DFT results

compound, space group, functional, first-step weight loss due to H2 release [%]
BeH(BH4), C2221, r2SCAN meta-GGA, 8.78
LaYH4, P4/nmm, r2SCAN meta-GGA, 0.87
LiAlH4, Pnc2, r2SCANh, 5.31